First-principles data

r2SCAN gives Zr5Tl4C4 in P-3m1, No. 164 an E_f of -0.65 eV atom⁻¹.
r2SCAN gives AcAu in Cmcm, No. 63 an E_f of -0.90 eV atom⁻¹.
r2SCAN gives Bi2CuO6 in I4/m, No. 87 an E_f of -0.75 eV atom⁻¹.
r²SCANh predicts that Ba23HfN8F24 in Cm, No. 8 has an E_f of -2.91 eV atom⁻¹.
PBEsol gives Ba6SrCuSn8O24 in Amm2, No. 38 an E_f of -2.13 eV atom⁻¹.
PBEsol gives Na4Ni7O16 in P-1, No. 2 an E_f of -1.04 eV atom⁻¹.
r2SCAN predicts that HfW8 in I4/mmm, No. 139 has an E_f of -0.01 eV atom⁻¹.
r²SCAN+rVV10 predicts that V2F9 in P21/c, No. 14 has an E_f of -3.02 eV atom⁻¹.
r²SCAN+rVV10 predicts that Zr2CCl in R-3m, No. 166 has an E_f of -1.23 eV atom⁻¹.
r2SCAN gives Pb4ScNb3O13 in R3m, No. 160 an E_f of -2.46 eV atom⁻¹.
r2SCAN gives Pd2CuAg in P4/mmm an E_f of -0.09 eV atom⁻¹.
r2SCAN predicts that K2SrIn3B4SbN4 in P3m1, No. 156 has an E_f of -0.93 eV atom⁻¹.
LDA gives Ti2AuC in P4/nmm, No. 129 an E_f of -0.68 eV atom⁻¹.
r²SCAN+rVV10 gives VTe2 in C2/m an E_f of -0.45 eV atom⁻¹.
r2SCAN gives Ni2BiTe in P4mm, No. 99 an E_f of 0.01 eV atom⁻¹.
In the lab, BiAsO4 (phase not stated) shows a formation enthalpy of -795.21 kJ/mol (298.15 K). r²SCAN+rVV10 predicts that BiAsO4 in I41/a, No. 88 has an E_f of -1.50 eV atom⁻¹.
r²SCAN+rVV10 predicts that Ga2GeTe in I-42d has an E_f of -0.23 eV atom⁻¹.
HSE06+D3 gives GaAlTe2 in P63mc an E_f of -0.40 eV atom⁻¹.
r2SCAN gives KAgZrSeS2 in P21/m an E_f of -1.36 eV atom⁻¹.
r2SCAN gives Sc4CO3 in Pm-3m, No. 221 an E_f of -2.69 eV atom⁻¹.
r2SCAN predicts that Cs2Hg3C22 in P2/m, No. 10 has an E_f of -0.04 eV atom⁻¹.
r²SCANh predicts that Ca23PbW7PoO48 in P-1, No. 2 has an E_f of -2.89 eV atom⁻¹.
r²SCAN+D4 gives AlGeTe in R-3m, No. 166 an E_f of -0.33 eV atom⁻¹.
r2SCAN gives WMo2Se6 in Cmcm an E_f of -0.71 eV atom⁻¹.
r²SCAN+U predicts that CaFeMoSb2(PO4)6 in P1, No. 1 has an E_f of -2.29 eV atom⁻¹.
r²SCAN+rVV10 gives Na2Sr3NdCuZn4Si5 in R3m, No. 160 an E_f of -0.43 eV atom⁻¹.
HSE06 gives CsAs3O6 in P21 an E_f of -1.38 eV atom⁻¹.
r2SCAN gives WPd2Ag in P63/mmc, No. 194 an E_f of 0.01 eV atom⁻¹.
r2SCAN gives Ca3Y2Ti3O12 in Ia-3d, No. 230 an E_f of -3.53 eV atom⁻¹.
r2SCAN gives Ir6ZnGa4Al in P4mm, No. 99 an E_f of -0.54 eV atom⁻¹.
r2SCAN predicts that Ca4Ag4BAs3S12 in R3, No. 146 has an E_f of -0.96 eV atom⁻¹.
r²SCAN+rVV10 gives 2H-NbTe2 (no spin) an E_f of -0.53 eV atom⁻¹.